{"formula": "glassy La₀.₆₁Si₀.₂Hf₀.₁₄Ta₀.₀₅O₁.₇₂", "xc": "r²SCAN+rVV10", "remark": "a learned potential made the glass", "specific heat capacity in the harmonic approximation at 100 K [J g⁻¹ K⁻¹]": 0.165, "specific heat capacity in the harmonic approximation at 150 K [J g⁻¹ K⁻¹]": 0.234, "specific heat capacity in the harmonic approximation at 200 K [J g⁻¹ K⁻¹]": 0.283, "specific heat capacity in the harmonic approximation at 250 K [J g⁻¹ K⁻¹]": 0.319, "specific heat capacity in the harmonic approximation at 300 K [J g⁻¹ K⁻¹]": 0.345, "specific heat capacity in the harmonic approximation at 400 K [J g⁻¹ K⁻¹]": 0.380}
{"formula": "glassy Ge₀.₁₁As₀.₁₄Te₀.₂₇Se₀.₄₈", "xc": "r²SCAN+rVV10", "remark": "a learned potential made the glass", "specific heat capacity in the harmonic approximation at 100 K [J g⁻¹ K⁻¹]": 0.201, "specific heat capacity in the harmonic approximation at 150 K [J g⁻¹ K⁻¹]": 0.234, "specific heat capacity in the harmonic approximation at 200 K [J g⁻¹ K⁻¹]": 0.249, "specific heat capacity in the harmonic approximation at 250 K [J g⁻¹ K⁻¹]": 0.258, "specific heat capacity in the harmonic approximation at 300 K [J g⁻¹ K⁻¹]": 0.263, "specific heat capacity in the harmonic approximation at 400 K [J g⁻¹ K⁻¹]": 0.268}
{"formula": "glassy Ta₀.₆Hf₀.₄O₂.₃", "xc": "r²SCAN+rVV10", "remark": "a learned potential made the glass", "specific heat capacity in the harmonic approximation at 500 K [J g⁻¹ K⁻¹]": 0.335, "specific heat capacity in the harmonic approximation at 600 K [J g⁻¹ K⁻¹]": 0.347}
{"formula": "a-Co₀.₄₉Fe₀.₂₃Ta₀.₁₅Nb₀.₁₃", "xc": "r2SCAN meta-GGA", "remark": "a learned potential made the glass; some cells are partly ordered", "specific heat capacity in the harmonic approximation at 500 K [J g⁻¹ K⁻¹]": 0.300, "specific heat capacity in the harmonic approximation at 600 K [J g⁻¹ K⁻¹]": 0.302}